Ta3AlC2 MAX phase, vanadium-on-Ta substitution (3-fold site), 1 in every 24 substituted by PBEsol -> density of states within about 0.4 eV of the Fermi level 0.223 states/eV per atom